Ti₅NbC₅ in C2/m by r²SCAN → enthalpy of formation -0.91 eV atom⁻¹